Computed values

Crystal & Space group & System & Method & Remark & Result & expt. \\
\hline
Ni$_{15}$Fe$_{2}$Ca$_{2}$ (10$\bar{1}$1) & R$\bar{3}$m & - & r²SCAN & - & work function 3.78 eV & - \\
ZrSe$_{3}$ & P2$_{1}$/m & - & r²SCAN+D4 & - & calculated E$_{g}$^dir 0.98 eV & - \\
Ti$_{2}$MoIr(221) surface & Fm$\bar{3}$m, #225 & - & r²SCAN & - & work function 3.89 eV & - \\
VNi & I41/amd & (105) surface & r²SCAN & - & work function 3.76 eV & - \\
CoZr$_{2}$As (10$\bar{1}$) & P2$_{1}$/m & - & r²SCAN & - & adsorption energy of intact H$_{2}$ (r²SCAN) -0.27 eV & - \\
Cu$_{3}$IrLa$_{2}$ & R$\bar{3}$m & neutral vacancy on the La sublattice (V$_{La}$), La-rich conditions & r²SCAN & - & ΔE$_{f}$ -0.14 eV & - \\
Al$_{15}$Ir$_{24}$La$_{8}$Si & Cmm2 & - & PBEsol & - & G 86 GPa; elastic modulus (E) 223 GPa & - \\
Zn$_{2}$GeTe$_{4}$ & I$\bar{4}$ & - & HSE06 & - & calculated E$_{g}$^dir 1.18 eV; calculated electronic band gap E$_{g}$ with SOC included 0.68 eV & - \\
MnGa2O4 & Fd-3m & - & HSE06 & - & magnetic moment 0.00 μB per atom & - \\
cubic ZnTe & - & - & derived from a search for surface states (r²SCAN+rVV10) & - & semilocal E$_{g}$(surface)/E$_{g}$(bulk) 100 % & - \\
α-ZrNI & - & - & r²SCAN+rVV10 & - & ρ 5.30 g/cm³; formation energy ΔE$_{cp}$ relative to the most competing phases -130 meV atom⁻¹; cohesive energy of the solid 5.74 eV/atom & density 5.31 g/cm³ (FeOCl type, X-ray density, X-ray powder diffraction) \\
Cs2Th3Te6 & C2/m & - & PBEsol & - & V/N 41.7 Å3/atom & - \\
WFeB & Pnma & (210) surface & r²SCAN & on (210), next to W & kinetic barrier to dissociation of surface-bound H$_{2}$ with the r2SCAN meta-GGA 0.18 eV; r2SCAN transition-state energy for H$_{2}$ dissociation -0.42 eV & - \\
C$_{6}$O$_{3}$N$_{6}$ (012) & P2$_{1}$ & - & r²SCAN+rVV10 & - & E$_{surf}$ 0.15 J/m² & - \\
Rh$_{2}$CaGe$_{2}$ (103) & I4/mmm & - & LDA & - & work function 4.35 eV & - \\
Mg2Ga & P-62c & - & r²SCAN & - & K$_{0}$ 52 GPa & - \\
CdGaON & Pca21 & C on N's site & r²SCAN, against HSE06's band edges & - & defect luminescence band maximum 0.91 eV; classical capture barrier 0.55 eV & - \\
LaPd5 & P6/mmm & - & r²SCAN & - & ρ 10.06 g/cm³; formation energy ΔE$_{cp}$ relative to the most competing phases -36 meV atom⁻¹; cohesive energy of the solid 4.66 eV/atom; total density of states (TDOS) at E$_{F}$ 1.00 per eV per atom & - \\
Zr$_{2}$HfSe$_{6}$ & P$\bar{3}$m1 & - & r²SCAN+rVV10 & - & enthalpy of formation -1.56 eV/atom & - \\
Ca2CdP2 & Cmc21 & - & r²SCAN, without spin-orbit coupling, over all directions & - & electron band mass 0.46 m_e & - \\
Y$_{4}$BS$_{3}$ & Cmmm & - & r²SCAN+rVV10 & - & Wulff shape elongation 1.05; ECS flatness 1.008; percentage of total facet area from the dominant form in the equilibrium morphology 66 %; weighted surface energy γ̄ (Wulff shape) 1.01 J/m²; formation energy of a 5 nm nanoparticle -1.721 eV/atom; Wadell sphericity of the Wulff polyhedron 0.81 & - \\
TiGeTe$_{4}$ & Cmc2$_{1}$ & - & r²SCAN+rVV10 & - & energy cost of exfoliation per unit area (ΔE$_{exf}$) 23.0 meV/Å²; exfoliation energy without dispersion correction 6.05 meV/Å² & - \\
HgCd2S3 & Cc & - & r²SCAN+rVV10 & - & magnetic moment 0.00 μB per atom & - \\
Ba3Ag4Sn4 & Immm & slab: large & r²SCAN & +1.45 eV on another face & r2SCAN-calculated ΔΔE_ads(H − S) 2.03 eV & - \\
Ac$_{2}$Sr$_{2}$O$_{5}$ & Cmce & - & HSE06 & - & enthalpy of formation -3.02 eV/atom & - \\
VNiTe$_{2}$ & Pmna & - & r²SCAN+rVV10, by a search for non-collinear orders & - & M$_{tot}$ (noncollinear) 0.00 μB per formula unit & - \\
Mo$_{4}$UNa$_{4}$O$_{16}$ & I4$_{1}$/a & - & r²SCAN & - & magnetic moment 0.00 μB per atom & - \\
Hf5ZrC6 & C2/m & - & r²SCAN & - & V/N 12.6 Å3/atom & - \\
NbMn$_{2}$S$_{6}$ & C2/m & - & r²SCAN & - & enthalpy of formation -0.86 eV/atom & - \\
AlTi$_{3}$O & Pm$\bar{3}$m & - & r²SCAN & - & calculated energy band gap 0.00 eV & - \\
GaInSiTeSe & P3m1 & - & r²SCAN & - & magnetic moment 0.00 μB per atom & - \\
Ga$_{3}$Sc$_{4}$Si & Pmm2 & - & r²SCAN & - & G 57 GPa; elastic modulus (E) 141 GPa & - \\